compound	system	functional	remark	overall ESR hyperfine broadening from In, Ga and H nuclei (standard deviation σ) [mT]	standard deviation of the full EPR spectrum due to In, Ga and H hyperfine splittings excluding the largest-contributing nucleus [mT]	participation ratio P of the spin distribution (~170-atom cell, whole cell = 1)
In-Ga-Zn oxide (amorphous, 4:1:1 metal atomic ratio)	O vacancy with one H 2.0 Å away (charge 0; as H on metal; the missing O was bonded to 3 In and 1 Zn; the metals nearest to the vacant site are In at 1.9 Å, Ga at 1.9 Å, In at 2.5 Å, In at 3.0 Å and Zn at 3.0 Å)	r2SCAN	not checked against measurements; a learned potential made the glass; the structure isn't a minimum in HSE06; it may ionize in a larger cell; this form is never the stable one in HSE06	134.3	46.7	0.053